Simulation summary

compound, space group, theory, majority-minus-minority spin polarisation of the current [%]
Pt3Te2Se4, "C2/m, No. 12", r2SCAN, 0.0
Th5OsAs4, "P4/nmm, No. 129", r2SCAN, 0.0
VFe4Al8, I4/mmm, r2SCAN, 36
Ca, Im-3m, r2SCAN, 0.0
Zn2AuGaO4, "R3m, No. 160", r2SCAN, 0.0
CaCu3V4O12, "Im-3, No. 204", r2SCAN, 100
Fe2B7, "C2/m, No. 12", r2SCAN, 49
Hg9Te, "P21, No. 4", r2SCAN, 0.0